Calculated properties

| compound | symmetry | system | theory | remark | result |
|---|---|---|---|---|---|
| Mn2HfO6 | P-31m | temperature: 300, mass of: Hf, mass: 91.2 | Boltzmann equation in r2SCAN+U, with Hf's mass set to 91.2 | without scattering by spins | mean lattice thermal conductivity at 300 K by the Boltzmann equation in r2SCAN+U, with one element's mass changed 23.05 W/(m K); lattice thermal conductivity in its best direction at 300 K by the Boltzmann equation in r2SCAN+U, with one element's mass changed 24.22 W/(m K); lattice thermal conductivity in its worst direction at 300 K by the Boltzmann equation in r2SCAN+U, with one element's mass changed 20.71 W/(m K); ratio of the best direction's lattice thermal conductivity to the worst's at 300 K by the Boltzmann equation in r2SCAN+U, with one element's mass changed 1.17; mean lattice thermal conductivity with one isotope of each element at 300 K by the Boltzmann equation in r2SCAN+U, with one element's mass changed 23.14 W/(m K); lattice thermal conductivity along a at 300 K by the Boltzmann equation in r2SCAN+U, with one element's mass changed 24.22 W/(m K) |
| CoAl₃O₆ | R3 | temperature: 300, grain: 20, mass of: Co, mass: 27.0 | Boltzmann equation in r2SCAN+U, with Co's mass set to 27 | - | mean lattice thermal conductivity at 300 K by the Boltzmann equation in r2SCAN+U, with one element's mass changed 37.62 W/(m K); lattice thermal conductivity in its best direction at 300 K by the Boltzmann equation in r2SCAN+U, with one element's mass changed 39.40 W/(m K); lattice thermal conductivity in its worst direction at 300 K by the Boltzmann equation in r2SCAN+U, with one element's mass changed 36.72 W/(m K); ratio of the best direction's lattice thermal conductivity to the worst's at 300 K by the Boltzmann equation in r2SCAN+U, with one element's mass changed 1.07; mean lattice thermal conductivity with one isotope of each element at 300 K by the Boltzmann equation in r2SCAN+U, with one element's mass changed 37.67 W/(m K); mean width of the phonons, as a share of their frequency, at 300 K by the Boltzmann equation in r2SCAN+U, with one element's mass changed 0.50 % |
| Mg3VO4 | Pm-3m | temperature: 300, mass of: V, mass: 24.3 | Boltzmann equation in r2SCAN+U, with V's mass set to 24.3 | without scattering by spins | mean lattice thermal conductivity at 300 K by the Boltzmann equation in r2SCAN+U, with one element's mass changed 45.44 W/(m K); lattice thermal conductivity in its best direction at 300 K by the Boltzmann equation in r2SCAN+U, with one element's mass changed 45.44 W/(m K); lattice thermal conductivity in its worst direction at 300 K by the Boltzmann equation in r2SCAN+U, with one element's mass changed 45.44 W/(m K); ratio of the best direction's lattice thermal conductivity to the worst's at 300 K by the Boltzmann equation in r2SCAN+U, with one element's mass changed 1.00; mean lattice thermal conductivity with one isotope of each element at 300 K by the Boltzmann equation in r2SCAN+U, with one element's mass changed 49.24 W/(m K); lattice thermal conductivity along a at 300 K by the Boltzmann equation in r2SCAN+U, with one element's mass changed 45.44 W/(m K) |
| KCuO₂ | Cmcm | temperature: 300, mass of: K, mass: 10.0 | Boltzmann equation in r2SCAN+U, with K's mass set to 10 | - | mean lattice thermal conductivity at 300 K by the Boltzmann equation in r2SCAN+U, with one element's mass changed 8.40 W/(m K); lattice thermal conductivity in its best direction at 300 K by the Boltzmann equation in r2SCAN+U, with one element's mass changed 18.56 W/(m K); lattice thermal conductivity in its worst direction at 300 K by the Boltzmann equation in r2SCAN+U, with one element's mass changed 2.46 W/(m K); ratio of the best direction's lattice thermal conductivity to the worst's at 300 K by the Boltzmann equation in r2SCAN+U, with one element's mass changed 7.56; mean lattice thermal conductivity with one isotope of each element at 300 K by the Boltzmann equation in r2SCAN+U, with one element's mass changed 8.46 W/(m K); mean width of the phonons, as a share of their frequency, at 300 K by the Boltzmann equation in r2SCAN+U, with one element's mass changed 3.02 % |
| AlCr(BO3)2 | R-3 | temperature: 300, grain: 20, mass of: Al, mass: 52.0 | Boltzmann equation in r2SCAN+U, with Al's mass set to 52 | without scattering by spins | mean lattice thermal conductivity at 300 K by the Boltzmann equation in r2SCAN+U, with one element's mass changed 34.85 W/(m K); lattice thermal conductivity in its best direction at 300 K by the Boltzmann equation in r2SCAN+U, with one element's mass changed 36.36 W/(m K); lattice thermal conductivity in its worst direction at 300 K by the Boltzmann equation in r2SCAN+U, with one element's mass changed 31.83 W/(m K); ratio of the best direction's lattice thermal conductivity to the worst's at 300 K by the Boltzmann equation in r2SCAN+U, with one element's mass changed 1.14; mean lattice thermal conductivity with one isotope of each element at 300 K by the Boltzmann equation in r2SCAN+U, with one element's mass changed 35.31 W/(m K); lattice thermal conductivity along a at 300 K by the Boltzmann equation in r2SCAN+U, with one element's mass changed 36.36 W/(m K) |
| Cu3MoO6 | Pa-3 | temperature: 300, mass of: Mo, mass: 183.8 | Boltzmann equation in r2SCAN+U, with Mo's mass set to 183.8 | without scattering by spins | mean lattice thermal conductivity at 300 K by the Boltzmann equation in r2SCAN+U, with one element's mass changed 1.46 W/(m K); lattice thermal conductivity in its best direction at 300 K by the Boltzmann equation in r2SCAN+U, with one element's mass changed 1.46 W/(m K); lattice thermal conductivity in its worst direction at 300 K by the Boltzmann equation in r2SCAN+U, with one element's mass changed 1.46 W/(m K); ratio of the best direction's lattice thermal conductivity to the worst's at 300 K by the Boltzmann equation in r2SCAN+U, with one element's mass changed 1.00; mean lattice thermal conductivity with one isotope of each element at 300 K by the Boltzmann equation in r2SCAN+U, with one element's mass changed 1.47 W/(m K); lattice thermal conductivity along a at 300 K by the Boltzmann equation in r2SCAN+U, with one element's mass changed 1.46 W/(m K) |
| Pt₂TiO₆ | P4₂/mnm | temperature: 300, mass of: Pt, mass: 47.9 | Boltzmann equation in r2SCAN+U, with Pt's mass set to 47.9 | - | mean lattice thermal conductivity at 300 K by the Boltzmann equation in r2SCAN+U, with one element's mass changed 31.80 W/(m K); lattice thermal conductivity in its best direction at 300 K by the Boltzmann equation in r2SCAN+U, with one element's mass changed 37.56 W/(m K); lattice thermal conductivity in its worst direction at 300 K by the Boltzmann equation in r2SCAN+U, with one element's mass changed 28.92 W/(m K); ratio of the best direction's lattice thermal conductivity to the worst's at 300 K by the Boltzmann equation in r2SCAN+U, with one element's mass changed 1.30; mean lattice thermal conductivity with one isotope of each element at 300 K by the Boltzmann equation in r2SCAN+U, with one element's mass changed 32.24 W/(m K); mean width of the phonons, as a share of their frequency, at 300 K by the Boltzmann equation in r2SCAN+U, with one element's mass changed 0.74 % |
| PbCu₂O₂ | C2/c | temperature: 300, mass of: Pb, mass: 137.3 | Boltzmann equation in r2SCAN+U, with Pb's mass set to 137.3 | - | mean lattice thermal conductivity at 300 K by the Boltzmann equation in r2SCAN+U, with one element's mass changed 2.90 W/(m K); lattice thermal conductivity in its best direction at 300 K by the Boltzmann equation in r2SCAN+U, with one element's mass changed 3.65 W/(m K); lattice thermal conductivity in its worst direction at 300 K by the Boltzmann equation in r2SCAN+U, with one element's mass changed 2.46 W/(m K); ratio of the best direction's lattice thermal conductivity to the worst's at 300 K by the Boltzmann equation in r2SCAN+U, with one element's mass changed 1.48; mean lattice thermal conductivity with one isotope of each element at 300 K by the Boltzmann equation in r2SCAN+U, with one element's mass changed 2.92 W/(m K); mean width of the phonons, as a share of their frequency, at 300 K by the Boltzmann equation in r2SCAN+U, with one element's mass changed 2.22 % |
| CdMnFe₄O₈ | F4̄3m | temperature: 300, grain: 50, mass of: Cd, mass: 65.4 | Boltzmann equation in r2SCAN+U, with Cd's mass set to 65.4 | without scattering by spins | mean lattice thermal conductivity at 300 K by the Boltzmann equation in r2SCAN+U, with one element's mass changed 11.81 W/(m K); lattice thermal conductivity in its best direction at 300 K by the Boltzmann equation in r2SCAN+U, with one element's mass changed 11.81 W/(m K); lattice thermal conductivity in its worst direction at 300 K by the Boltzmann equation in r2SCAN+U, with one element's mass changed 11.81 W/(m K); ratio of the best direction's lattice thermal conductivity to the worst's at 300 K by the Boltzmann equation in r2SCAN+U, with one element's mass changed 1.00; mean lattice thermal conductivity with one isotope of each element at 300 K by the Boltzmann equation in r2SCAN+U, with one element's mass changed 11.88 W/(m K); lattice thermal conductivity along a at 300 K by the Boltzmann equation in r2SCAN+U, with one element's mass changed 11.81 W/(m K) |
| Cu₂MgO₄ | P2/m | temperature: 300, mass of: Mg, mass: 68.0 | Boltzmann equation in r2SCAN+U, with Mg's mass set to 68 | - | mean lattice thermal conductivity at 300 K by the Boltzmann equation in r2SCAN+U, with one element's mass changed 18.64 W/(m K); lattice thermal conductivity in its best direction at 300 K by the Boltzmann equation in r2SCAN+U, with one element's mass changed 41.12 W/(m K); lattice thermal conductivity in its worst direction at 300 K by the Boltzmann equation in r2SCAN+U, with one element's mass changed 7.24 W/(m K); ratio of the best direction's lattice thermal conductivity to the worst's at 300 K by the Boltzmann equation in r2SCAN+U, with one element's mass changed 5.68; mean lattice thermal conductivity with one isotope of each element at 300 K by the Boltzmann equation in r2SCAN+U, with one element's mass changed 19.16 W/(m K); mean width of the phonons, as a share of their frequency, at 300 K by the Boltzmann equation in r2SCAN+U, with one element's mass changed 1.57 % |
| K3MoO4 | P21/c | temperature: 300, mass of: K, mass: 85.5 | Boltzmann equation in r2SCAN+U, with K's mass set to 85.5 | without scattering by spins | mean lattice thermal conductivity at 300 K by the Boltzmann equation in r2SCAN+U, with one element's mass changed 0.67 W/(m K); lattice thermal conductivity in its best direction at 300 K by the Boltzmann equation in r2SCAN+U, with one element's mass changed 0.77 W/(m K); lattice thermal conductivity in its worst direction at 300 K by the Boltzmann equation in r2SCAN+U, with one element's mass changed 0.53 W/(m K); ratio of the best direction's lattice thermal conductivity to the worst's at 300 K by the Boltzmann equation in r2SCAN+U, with one element's mass changed 1.47; mean lattice thermal conductivity with one isotope of each element at 300 K by the Boltzmann equation in r2SCAN+U, with one element's mass changed 0.68 W/(m K); lattice thermal conductivity along a at 300 K by the Boltzmann equation in r2SCAN+U, with one element's mass changed 0.76 W/(m K) |
| Mg₃NiO₄ | Pm3̄m | temperature: 300, grain: 20, mass of: Mg, mass: 61.0 | Boltzmann equation in r2SCAN+U, with Mg's mass set to 61 | without scattering by spins | mean lattice thermal conductivity at 300 K by the Boltzmann equation in r2SCAN+U, with one element's mass changed 33.64 W/(m K); lattice thermal conductivity in its best direction at 300 K by the Boltzmann equation in r2SCAN+U, with one element's mass changed 33.64 W/(m K); lattice thermal conductivity in its worst direction at 300 K by the Boltzmann equation in r2SCAN+U, with one element's mass changed 33.64 W/(m K); ratio of the best direction's lattice thermal conductivity to the worst's at 300 K by the Boltzmann equation in r2SCAN+U, with one element's mass changed 1.00; mean lattice thermal conductivity with one isotope of each element at 300 K by the Boltzmann equation in r2SCAN+U, with one element's mass changed 34.98 W/(m K); lattice thermal conductivity along a at 300 K by the Boltzmann equation in r2SCAN+U, with one element's mass changed 33.64 W/(m K) |
| Ta₂VO₆ | P4₂/mnm | temperature: 300, grain: 50, mass of: Ta, mass: 51.0 | Boltzmann equation in r2SCAN+U, with Ta's mass set to 51 | without scattering by spins | mean lattice thermal conductivity at 300 K by the Boltzmann equation in r2SCAN+U, with one element's mass changed 11.11 W/(m K); lattice thermal conductivity in its best direction at 300 K by the Boltzmann equation in r2SCAN+U, with one element's mass changed 11.30 W/(m K); lattice thermal conductivity in its worst direction at 300 K by the Boltzmann equation in r2SCAN+U, with one element's mass changed 10.73 W/(m K); ratio of the best direction's lattice thermal conductivity to the worst's at 300 K by the Boltzmann equation in r2SCAN+U, with one element's mass changed 1.05; mean lattice thermal conductivity with one isotope of each element at 300 K by the Boltzmann equation in r2SCAN+U, with one element's mass changed 11.13 W/(m K); lattice thermal conductivity along a at 300 K by the Boltzmann equation in r2SCAN+U, with one element's mass changed 11.30 W/(m K) |
| HfVO₃ | R3c | temperature: 300, mass of: Hf, mass: 51.0 | Boltzmann equation in r2SCAN+U, with Hf's mass set to 51 | without scattering by spins | mean lattice thermal conductivity at 300 K by the Boltzmann equation in r2SCAN+U, with one element's mass changed 22.08 W/(m K); lattice thermal conductivity in its best direction at 300 K by the Boltzmann equation in r2SCAN+U, with one element's mass changed 25.18 W/(m K); lattice thermal conductivity in its worst direction at 300 K by the Boltzmann equation in r2SCAN+U, with one element's mass changed 20.53 W/(m K); ratio of the best direction's lattice thermal conductivity to the worst's at 300 K by the Boltzmann equation in r2SCAN+U, with one element's mass changed 1.23; mean lattice thermal conductivity with one isotope of each element at 300 K by the Boltzmann equation in r2SCAN+U, with one element's mass changed 22.12 W/(m K); lattice thermal conductivity along a at 300 K by the Boltzmann equation in r2SCAN+U, with one element's mass changed 20.53 W/(m K) |
| Mg₂VO₃ | Fddd | temperature: 300, grain: 20, mass of: V, mass: 24.3 | Boltzmann equation in r2SCAN+U, with V's mass set to 24.3 | without scattering by spins | mean lattice thermal conductivity at 300 K by the Boltzmann equation in r2SCAN+U, with one element's mass changed 30.59 W/(m K); lattice thermal conductivity in its best direction at 300 K by the Boltzmann equation in r2SCAN+U, with one element's mass changed 34.25 W/(m K); lattice thermal conductivity in its worst direction at 300 K by the Boltzmann equation in r2SCAN+U, with one element's mass changed 25.44 W/(m K); ratio of the best direction's lattice thermal conductivity to the worst's at 300 K by the Boltzmann equation in r2SCAN+U, with one element's mass changed 1.35; mean lattice thermal conductivity with one isotope of each element at 300 K by the Boltzmann equation in r2SCAN+U, with one element's mass changed 32.29 W/(m K); lattice thermal conductivity along a at 300 K by the Boltzmann equation in r2SCAN+U, with one element's mass changed 34.25 W/(m K) |
| KNi2CoO6 | Cmcm | temperature: 300, mass of: K, mass: 87.6 | Boltzmann equation in r2SCAN+U, with K's mass set to 87.6 | - | mean lattice thermal conductivity at 300 K by the Boltzmann equation in r2SCAN+U, with one element's mass changed 42.53 W/(m K); lattice thermal conductivity in its best direction at 300 K by the Boltzmann equation in r2SCAN+U, with one element's mass changed 68.10 W/(m K); lattice thermal conductivity in its worst direction at 300 K by the Boltzmann equation in r2SCAN+U, with one element's mass changed 1.48 W/(m K); ratio of the best direction's lattice thermal conductivity to the worst's at 300 K by the Boltzmann equation in r2SCAN+U, with one element's mass changed 46.13; mean lattice thermal conductivity with one isotope of each element at 300 K by the Boltzmann equation in r2SCAN+U, with one element's mass changed 46.49 W/(m K); mean width of the phonons, as a share of their frequency, at 300 K by the Boltzmann equation in r2SCAN+U, with one element's mass changed 0.67 % |
| Ag₄Mn₃O₈ | P4₁2₁2 | temperature: 300, mass of: Ag, mass: 9.0 | Boltzmann equation in r2SCAN+U, with Ag's mass set to 9 | without scattering by spins | mean lattice thermal conductivity at 300 K by the Boltzmann equation in r2SCAN+U, with one element's mass changed 2.65 W/(m K); lattice thermal conductivity in its best direction at 300 K by the Boltzmann equation in r2SCAN+U, with one element's mass changed 2.79 W/(m K); lattice thermal conductivity in its worst direction at 300 K by the Boltzmann equation in r2SCAN+U, with one element's mass changed 2.36 W/(m K); ratio of the best direction's lattice thermal conductivity to the worst's at 300 K by the Boltzmann equation in r2SCAN+U, with one element's mass changed 1.18; mean lattice thermal conductivity with one isotope of each element at 300 K by the Boltzmann equation in r2SCAN+U, with one element's mass changed 2.65 W/(m K); lattice thermal conductivity along a at 300 K by the Boltzmann equation in r2SCAN+U, with one element's mass changed 2.79 W/(m K) |
| VO | Pmmn | temperature: 300, mass of: O, mass: 32.0 | Boltzmann equation in r2SCAN+U, with O's mass set to 32 | without scattering by spins | mean lattice thermal conductivity at 300 K by the Boltzmann equation in r2SCAN+U, with one element's mass changed 67.36 W/(m K); lattice thermal conductivity in its best direction at 300 K by the Boltzmann equation in r2SCAN+U, with one element's mass changed 81.90 W/(m K); lattice thermal conductivity in its worst direction at 300 K by the Boltzmann equation in r2SCAN+U, with one element's mass changed 57.31 W/(m K); ratio of the best direction's lattice thermal conductivity to the worst's at 300 K by the Boltzmann equation in r2SCAN+U, with one element's mass changed 1.43; mean lattice thermal conductivity with one isotope of each element at 300 K by the Boltzmann equation in r2SCAN+U, with one element's mass changed 67.56 W/(m K); lattice thermal conductivity along a at 300 K by the Boltzmann equation in r2SCAN+U, with one element's mass changed 81.90 W/(m K) |
| CoAuO₂ | R3̄m | temperature: 300, mass of: Au, mass: 107.9 | Boltzmann equation in r2SCAN+U, with Au's mass set to 107.9 | - | mean lattice thermal conductivity at 300 K by the Boltzmann equation in r2SCAN+U, with one element's mass changed 78.89 W/(m K); lattice thermal conductivity in its best direction at 300 K by the Boltzmann equation in r2SCAN+U, with one element's mass changed 88.75 W/(m K); lattice thermal conductivity in its worst direction at 300 K by the Boltzmann equation in r2SCAN+U, with one element's mass changed 59.17 W/(m K); ratio of the best direction's lattice thermal conductivity to the worst's at 300 K by the Boltzmann equation in r2SCAN+U, with one element's mass changed 1.50; mean lattice thermal conductivity with one isotope of each element at 300 K by the Boltzmann equation in r2SCAN+U, with one element's mass changed 78.99 W/(m K); mean width of the phonons, as a share of their frequency, at 300 K by the Boltzmann equation in r2SCAN+U, with one element's mass changed 0.36 % |
| CuRhO₂ | P6₃/mmc | temperature: 300, mass of: Rh, mass: 45.0 | Boltzmann equation in r2SCAN+U, with Rh's mass set to 45 | - | mean lattice thermal conductivity at 300 K by the Boltzmann equation in r2SCAN+U, with one element's mass changed 82.90 W/(m K); lattice thermal conductivity in its best direction at 300 K by the Boltzmann equation in r2SCAN+U, with one element's mass changed 84.69 W/(m K); lattice thermal conductivity in its worst direction at 300 K by the Boltzmann equation in r2SCAN+U, with one element's mass changed 79.31 W/(m K); ratio of the best direction's lattice thermal conductivity to the worst's at 300 K by the Boltzmann equation in r2SCAN+U, with one element's mass changed 1.07; mean lattice thermal conductivity with one isotope of each element at 300 K by the Boltzmann equation in r2SCAN+U, with one element's mass changed 86.29 W/(m K); mean width of the phonons, as a share of their frequency, at 300 K by the Boltzmann equation in r2SCAN+U, with one element's mass changed 0.52 % |
| Ni2Ge3O8 | R-3m | temperature: 300, mass of: Ni, mass: 24.3 | Boltzmann equation in r2SCAN+U, with Ni's mass set to 24.3 | without scattering by spins | mean lattice thermal conductivity at 300 K by the Boltzmann equation in r2SCAN+U, with one element's mass changed 16.10 W/(m K); lattice thermal conductivity in its best direction at 300 K by the Boltzmann equation in r2SCAN+U, with one element's mass changed 20.07 W/(m K); lattice thermal conductivity in its worst direction at 300 K by the Boltzmann equation in r2SCAN+U, with one element's mass changed 8.15 W/(m K); ratio of the best direction's lattice thermal conductivity to the worst's at 300 K by the Boltzmann equation in r2SCAN+U, with one element's mass changed 2.46; mean lattice thermal conductivity with one isotope of each element at 300 K by the Boltzmann equation in r2SCAN+U, with one element's mass changed 16.55 W/(m K); lattice thermal conductivity along a at 300 K by the Boltzmann equation in r2SCAN+U, with one element's mass changed 20.07 W/(m K) |
| NaFePtO₄ | Pmc2₁ | temperature: 300, mass of: Pt, mass: 55.9 | Boltzmann equation in r2SCAN+U, with Pt's mass set to 55.9 | without scattering by spins | mean lattice thermal conductivity at 300 K by the Boltzmann equation in r2SCAN+U, with one element's mass changed 10.84 W/(m K); lattice thermal conductivity in its best direction at 300 K by the Boltzmann equation in r2SCAN+U, with one element's mass changed 19.57 W/(m K); lattice thermal conductivity in its worst direction at 300 K by the Boltzmann equation in r2SCAN+U, with one element's mass changed 5.93 W/(m K); ratio of the best direction's lattice thermal conductivity to the worst's at 300 K by the Boltzmann equation in r2SCAN+U, with one element's mass changed 3.30; mean lattice thermal conductivity with one isotope of each element at 300 K by the Boltzmann equation in r2SCAN+U, with one element's mass changed 10.88 W/(m K); lattice thermal conductivity along a at 300 K by the Boltzmann equation in r2SCAN+U, with one element's mass changed 19.57 W/(m K) |
| TmCuO₂ | R3̄m | temperature: 300, mass of: Tm, mass: 27.0 | Boltzmann equation in r2SCAN+U, with Tm's mass set to 27 | - | mean lattice thermal conductivity at 300 K by the Boltzmann equation in r2SCAN+U, with one element's mass changed 27.47 W/(m K); lattice thermal conductivity in its best direction at 300 K by the Boltzmann equation in r2SCAN+U, with one element's mass changed 30.59 W/(m K); lattice thermal conductivity in its worst direction at 300 K by the Boltzmann equation in r2SCAN+U, with one element's mass changed 25.91 W/(m K); ratio of the best direction's lattice thermal conductivity to the worst's at 300 K by the Boltzmann equation in r2SCAN+U, with one element's mass changed 1.18; mean lattice thermal conductivity with one isotope of each element at 300 K by the Boltzmann equation in r2SCAN+U, with one element's mass changed 28.22 W/(m K); mean width of the phonons, as a share of their frequency, at 300 K by the Boltzmann equation in r2SCAN+U, with one element's mass changed 1.10 % |
| Ag₂Ni₃Mn₃FePd(AsO₄)₂(PO₄)₄ | C2 | temperature: 300, mass of: Ag, mass: 23.0 | Boltzmann equation in r2SCAN+U, with Ag's mass set to 23 | without scattering by spins | mean lattice thermal conductivity at 300 K by the Boltzmann equation in r2SCAN+U, with one element's mass changed 2.09 W/(m K); mean lattice thermal conductivity with one isotope of each element at 300 K by the Boltzmann equation in r2SCAN+U, with one element's mass changed 2.10 W/(m K) |